At the rev-vdW-DF2 level, a 4-layer MoS₂ slab with the stacking sequence AbA BcB AbA BcB (site letters run upward, cations lowercase and anions uppercase, doped between two symmetric gate electrodes, Fermi statistics at 300 K, nuclei fixed) (remark: not checked against measurements) shows a fraction of the doped electrons in layer 3 from the bottom at n = 1×10¹³ cm⁻² of 0.37, a fraction of the doped electrons in layer 4 from the bottom at n = 1×10¹³ cm⁻² of 0.15, a fraction of the doped electrons in layer 1 from the bottom at n = 3×10¹³ cm⁻² of 0.27, a fraction of the doped electrons in layer 2 from the bottom at n = 3×10¹³ cm⁻² of 0.23, a fraction of the doped electrons in layer 3 from the bottom at n = 3×10¹³ cm⁻² of 0.30 and a fraction of the doped electrons in layer 4 from the bottom at n = 3×10¹³ cm⁻² of 0.20.